According to DFT (r2SCAN), TlBiCl6 (R-3m) has a heat of formation of -0.76 eV/atom.